Relaxed structures from a DFT study of these cases:
- a single Ru adatom on bare rutile TiO2(110)
- a 2-atom Ru cluster on bare rutile TiO2(110)
- a 3-atom Ru cluster on bare rutile TiO2(110)
- a 4-atom Ru cluster on bare rutile TiO2(110)
- a 5-atom Ru cluster on bare rutile TiO2(110)
- a 6-atom Ru cluster on bare rutile TiO2(110)

They can include metastable forms and reference structures, such as a clean host or a free molecule. Learned potentials proposed many of the starting structures, and made any amorphous part.

A slab (H12O78RuTi36), relaxed in r2SCAN+rVV10 with the first 54 atoms held:
127
Lattice="10.9719 0 0 3.3121 10.4601 0 0 0 28.6" pbc="T T F"
H 0.693 0.504 2
H 3.074 2.247 2
H 5.455 3.991 2
H 7.836 5.734 2
H 10.216 7.477 2
H 12.597 9.221 2
H 6.2 1.511 2.433
O 2.484 1.582 2.391
O 4.865 3.325 2.391
H 8.581 3.255 2.433
H 10.962 4.998 2.433
O 7.245 5.068 2.391
H 2.371 6.741 2.433
O 9.626 6.812 2.391
H 4.751 8.485 2.433
O 12.007 8.555 2.391
H 7.132 10.228 2.433
O 3.415 10.298 2.391
O 6.676 0.872 3.001
O 9.057 2.615 3.001
O 11.438 4.358 3.001
O 2.846 6.102 3.001
O 5.227 7.845 3.001
O 7.608 9.588 3.001
Ti 0 0 4.27
Ti 5.486 0 4.27
O 9.032 0.152 4.27
O 4.321 1.591 4.27
Ti 2.381 1.743 4.27
Ti 7.867 1.743 4.27
O 11.413 1.895 4.27
O 6.701 3.335 4.27
Ti 4.761 3.487 4.27
Ti 10.247 3.487 4.27
O 2.821 3.639 4.27
O 9.082 5.078 4.27
Ti 1.656 5.23 4.27
Ti 7.142 5.23 4.27
O 5.202 5.382 4.27
O 11.463 6.822 4.27
Ti 4.037 6.973 4.27
Ti 9.523 6.973 4.27
O 7.583 7.125 4.27
O 2.871 8.565 4.27
Ti 6.417 8.717 4.27
Ti 11.903 8.717 4.27
O 9.964 8.869 4.27
O 5.252 10.308 4.27
O 6.676 0.872 5.538
O 9.057 2.615 5.538
O 11.438 4.358 5.538
O 2.846 6.102 5.538
O 5.227 7.845 5.538
O 7.608 9.588 5.538
O 2.416 1.712 6.311
O 4.794 3.458 6.304
O 7.178 5.208 6.301
O 9.55 6.945 6.296
O 11.932 8.681 6.293
O 3.353 10.433 6.299
Ti 6.024 4.344 7.438
Ti 13.107 9.532 7.425
O 8.645 0.689 7.507
Ti 1.232 0.822 7.468
O 11.031 2.422 7.515
Ti 3.618 2.586 7.464
O 2.446 4.172 7.52
O 4.809 5.918 7.532
Ti 8.415 6.086 7.542
O 7.19 7.667 7.532
Ti 10.713 7.771 7.516
O 9.576 9.415 7.536
O 4.744 1.014 7.593
Ti 9.091 2.566 7.614
O 7.132 2.766 7.581
O 9.508 4.494 7.587
O 11.897 6.245 7.583
O 3.302 7.991 7.59
O 5.681 9.732 7.597
Ti 6.704 0.833 7.68
Ti 11.48 4.309 7.669
Ti 2.881 6.068 7.661
Ti 5.269 7.8 7.692
Ti 7.648 9.542 7.695
O 0.019 0.002 8.843
O 4.761 3.477 8.85
O 7.108 5.259 8.83
O 9.533 6.98 8.805
O 11.912 8.767 8.808
O 2.394 1.736 8.852
O 6.727 0.826 9.539
O 9.126 2.505 9.503
O 11.531 4.253 9.512
O 2.888 6.026 9.538
O 5.302 7.765 9.558
O 7.671 9.491 9.562
Ti 2.424 1.693 10.642
Ti 4.763 3.448 10.635
O 9.039 4.947 10.627
Ti 7.095 5.208 10.64
Ti 11.946 8.736 10.601
Ti 3.357 10.421 10.629
O 11.603 6.889 10.778
Ti 9.639 6.975 10.814
O 6.671 3.334 10.942
Ti 10.248 3.341 10.868
O 2.902 8.584 10.923
O 9.133 0.114 10.999
O 4.318 1.586 10.952
Ti 7.865 1.7 11.002
O 11.493 1.832 11.021
O 2.837 3.555 11.032
Ti 1.706 5.23 10.957
O 5.204 5.289 10.994
Ti 4.06 6.952 11.019
Ti 6.461 8.649 11.05
O 10.096 8.852 11.042
O 5.271 10.304 10.96
Ti 8.832 10.405 11.028
O 7.633 6.957 11.19
O 9.071 2.623 12.045
O 6.695 0.861 12.091
O 11.213 4.587 12.072
O 2.843 6.077 12.077
O 5.229 7.817 12.104
O 7.652 9.54 12.104
Ru 9.488 5.552 12.457

A slab (H12O78RuTi36), relaxed in PBEsol with the first 54 atoms held:
127
Lattice="10.9719 0 0 3.3121 10.4601 0 0 0 28.6" pbc="T T F"
H 0.693 0.504 2
H 3.074 2.247 2
H 5.455 3.991 2
H 7.836 5.734 2
H 10.216 7.477 2
H 12.597 9.221 2
H 6.2 1.511 2.433
O 2.484 1.582 2.391
O 4.865 3.325 2.391
H 8.581 3.255 2.433
H 10.962 4.998 2.433
O 7.245 5.068 2.391
H 2.371 6.741 2.433
O 9.626 6.812 2.391
H 4.751 8.485 2.433
O 12.007 8.555 2.391
H 7.132 10.228 2.433
O 3.415 10.298 2.391
O 6.676 0.872 3.001
O 9.057 2.615 3.001
O 11.438 4.358 3.001
O 2.846 6.102 3.001
O 5.227 7.845 3.001
O 7.608 9.588 3.001
Ti 0 0 4.27
Ti 5.486 0 4.27
O 9.032 0.152 4.27
O 4.321 1.591 4.27
Ti 2.381 1.743 4.27
Ti 7.867 1.743 4.27
O 11.413 1.895 4.27
O 6.701 3.335 4.27
Ti 4.761 3.487 4.27
Ti 10.247 3.487 4.27
O 2.821 3.639 4.27
O 9.082 5.078 4.27
Ti 1.656 5.23 4.27
Ti 7.142 5.23 4.27
O 5.202 5.382 4.27
O 11.463 6.822 4.27
Ti 4.037 6.973 4.27
Ti 9.523 6.973 4.27
O 7.583 7.125 4.27
O 2.871 8.565 4.27
Ti 6.417 8.717 4.27
Ti 11.903 8.717 4.27
O 9.964 8.869 4.27
O 5.252 10.308 4.27
O 6.676 0.872 5.538
O 9.057 2.615 5.538
O 11.438 4.358 5.538
O 2.846 6.102 5.538
O 5.227 7.845 5.538
O 7.608 9.588 5.538
O 2.419 1.71 6.314
O 4.799 3.459 6.311
O 7.177 5.209 6.304
O 9.548 6.934 6.289
O 11.942 8.685 6.292
O 3.357 10.433 6.306
Ti 13.127 9.516 7.435
O 8.643 0.686 7.507
Ti 1.253 0.801 7.473
O 11.032 2.424 7.515
Ti 3.639 2.569 7.462
O 2.451 4.176 7.516
Ti 6.046 4.331 7.458
O 4.803 5.918 7.538
Ti 8.418 6.055 7.547
O 7.189 7.665 7.522
Ti 10.728 7.756 7.482
O 9.58 9.419 7.525
O 4.744 1.007 7.599
Ti 9.107 2.547 7.618
O 7.135 2.763 7.58
O 9.513 4.494 7.594
O 11.896 6.244 7.58
O 3.308 7.991 7.596
O 5.687 9.728 7.604
Ti 6.715 0.823 7.675
Ti 11.495 4.292 7.675
Ti 2.889 6.052 7.662
Ti 5.281 7.782 7.696
Ti 7.663 9.521 7.694
O 0.023 0.003 8.847
O 7.104 5.263 8.835
O 9.527 7.012 8.782
O 11.915 8.763 8.808
O 2.396 1.736 8.855
O 4.76 3.469 8.855
O 6.727 0.828 9.539
O 9.125 2.486 9.499
O 11.564 4.24 9.515
O 2.871 6.023 9.548
O 5.328 7.755 9.565
O 7.679 9.459 9.567
O 9.079 4.959 10.488
Ti 2.42 1.694 10.645
Ti 4.757 3.448 10.639
Ti 11.955 8.743 10.598
Ti 3.364 10.424 10.635
Ti 7.106 5.178 10.677
Ti 9.655 7 10.736
O 11.599 6.897 10.797
Ti 10.238 3.354 10.865
O 2.912 8.583 10.926
O 9.142 0.114 11.014
O 4.316 1.581 10.954
Ti 7.866 1.691 10.997
O 11.495 1.831 11.027
O 6.666 3.324 10.962
Ti 1.697 5.22 10.967
O 5.206 5.284 10.986
Ti 4.056 6.944 11.017
O 10.101 8.861 11.029
O 5.278 10.298 10.971
Ti 8.831 10.408 11.02
O 2.838 3.552 11.053
Ti 6.462 8.643 11.06
O 7.683 6.893 11.315
O 9.06 2.637 12.037
O 6.698 0.85 12.085
O 11.159 4.617 12.074
O 2.849 6.068 12.078
O 5.234 7.807 12.103
O 7.653 9.537 12.101
Ru 9.378 5.534 12.322

A slab (H12O78RuTi36), relaxed in rev-vdW-DF2 with the first 54 atoms held:
127
Lattice="10.9719 0 0 3.3121 10.4601 0 0 0 28.6" pbc="T T F"
H 0.693 0.504 2
H 3.074 2.247 2
H 5.455 3.991 2
H 7.836 5.734 2
H 10.216 7.477 2
H 12.597 9.221 2
H 6.2 1.511 2.433
O 2.484 1.582 2.391
O 4.865 3.325 2.391
H 8.581 3.255 2.433
H 10.962 4.998 2.433
O 7.245 5.068 2.391
H 2.371 6.741 2.433
O 9.626 6.812 2.391
H 4.751 8.485 2.433
O 12.007 8.555 2.391
H 7.132 10.228 2.433
O 3.415 10.298 2.391
O 6.676 0.872 3.001
O 9.057 2.615 3.001
O 11.438 4.358 3.001
O 2.846 6.102 3.001
O 5.227 7.845 3.001
O 7.608 9.588 3.001
Ti 0 0 4.27
Ti 5.486 0 4.27
O 9.032 0.152 4.27
O 4.321 1.591 4.27
Ti 2.381 1.743 4.27
Ti 7.867 1.743 4.27
O 11.413 1.895 4.27
O 6.701 3.335 4.27
Ti 4.761 3.487 4.27
Ti 10.247 3.487 4.27
O 2.821 3.639 4.27
O 9.082 5.078 4.27
Ti 1.656 5.23 4.27
Ti 7.142 5.23 4.27
O 5.202 5.382 4.27
O 11.463 6.822 4.27
Ti 4.037 6.973 4.27
Ti 9.523 6.973 4.27
O 7.583 7.125 4.27
O 2.871 8.565 4.27
Ti 6.417 8.717 4.27
Ti 11.903 8.717 4.27
O 9.964 8.869 4.27
O 5.252 10.308 4.27
O 6.676 0.872 5.538
O 9.057 2.615 5.538
O 11.438 4.358 5.538
O 2.846 6.102 5.538
O 5.227 7.845 5.538
O 7.608 9.588 5.538
O 2.419 1.709 6.327
O 4.797 3.456 6.322
O 7.18 5.209 6.318
O 9.55 6.945 6.313
O 11.933 8.68 6.311
O 3.356 10.431 6.317
Ti 13.093 9.551 7.447
O 8.645 0.689 7.528
Ti 1.22 0.841 7.491
O 11.033 2.423 7.534
Ti 3.607 2.605 7.487
O 2.447 4.172 7.54
Ti 6.013 4.365 7.462
Ti 10.699 7.791 7.537
O 4.745 1.012 7.623
Ti 9.082 2.581 7.645
O 7.133 2.766 7.608
O 9.508 4.494 7.612
O 4.81 5.918 7.555
Ti 8.402 6.106 7.566
O 11.897 6.246 7.61
O 7.19 7.665 7.553
O 3.304 7.992 7.62
O 9.578 9.416 7.557
O 5.684 9.732 7.628
Ti 6.694 0.848 7.716
Ti 11.47 4.324 7.702
Ti 2.871 6.084 7.693
Ti 5.26 7.814 7.728
Ti 7.639 9.554 7.732
O 9.53 6.986 8.842
O 11.91 8.77 8.847
O 0.018 0.005 8.881
O 2.394 1.738 8.89
O 4.761 3.477 8.889
O 7.108 5.263 8.873
O 9.13 2.502 9.542
O 6.729 0.824 9.583
O 11.536 4.249 9.551
O 2.889 6.023 9.579
O 5.31 7.759 9.602
O 7.677 9.482 9.607
Ti 11.947 8.736 10.645
Ti 2.428 1.688 10.687
Ti 4.766 3.445 10.68
O 9.05 4.95 10.659
Ti 7.092 5.209 10.692
Ti 3.359 10.42 10.674
O 11.606 6.883 10.826
Ti 10.25 3.337 10.921
Ti 9.643 6.975 10.852
O 4.323 1.581 11.003
O 6.675 3.333 10.999
Ti 1.713 5.223 11.01
O 5.199 5.287 11.05
O 2.904 8.581 10.974
O 5.276 10.296 11.01
O 9.134 0.115 11.056
Ti 7.867 1.698 11.059
O 11.498 1.833 11.081
O 2.838 3.552 11.092
Ti 4.061 6.95 11.076
Ti 6.466 8.645 11.109
O 10.095 8.85 11.103
Ti 8.834 10.404 11.086
O 7.643 6.954 11.268
O 9.073 2.621 12.109
O 11.212 4.593 12.144
O 2.844 6.075 12.143
O 6.697 0.86 12.159
O 5.231 7.816 12.173
O 7.648 9.546 12.173
Ru 9.478 5.533 12.501
